formula & symmetry & system & theory & remark & result \\
\hline
bismuth oxysulfide & Pnnm & carriers: holes & PBEsol, with the gap widened to HSE06's & - & electronic dielectric constant with a scissor shift to the HSE06 band gap 9.1; static dielectric constant with the band gap corrected to the HSE06 value 153.1 \\
Li3Mn3Sn2(2 2 1) surface & Pn-3m & - & r2SCAN & - & E_surf 0.90 J m-2 \\
Ag2InBTe4 & I-4 & (110) surface & r2SCAN & - & E_surf 0.25 J m-2 \\
chalcopyrite-type NaPN2 & - & - & HSE06 & - & calculated band gap Eg 6.18 eV \\
NiCu3(1 1 1) surface & Pm-3m & no spin & r2SCAN & - & work function 4.89 eV \\
Dy2Ir3Al(11-23) surface & R-3m & - & r2SCAN & - & work function 3.83 eV \\
Zn7NiO8 & R3m & temperature: 300 & Boltzmann equation in r2SCAN+U & - & mean relative phonon linewidth at 300 K (BTE, r2SCAN+U) 4.62 % \\
MnTe5 & Cmmm & - & r2SCAN+rVV10, for the best-conducting or the mean polarisation & above a zero of ε1 at 6.26 eV that is too damped to count & lowest plasmon energy for the electric field along the most conductive direction or averaged over directions 16.58 eV \\